Computed values

With SevenNet-l3i5 (machine-learned potential), we obtain for Fe(Ni) in CoNi2Al4 (space group R-3m) (sublattice concentration 1/8) an energy of substitution of 0.67 eV.
With r2SCAN+rVV10, we obtain for Ta(Al) in WAlO4 (space group C2/m) (sublattice concentration 1/6) an energy of substitution of 1.86 eV.
With DFT (LDA), we obtain for Sr(Ba) in BaLaTe2 (space group R3m) (sublattice concentration 1/7) (remark: doubtful: it includes the strain energy of another functional's geometry) an energy of substitution of 0.22 eV.
Calculations on Ta substituting for Ag in AgInSe2 (space group R-3m) (1 in 13) with MS-B86bl (remark: doubtful: it includes the strain energy of another functional's geometry) yield an energy of substitution of -0.48 eV.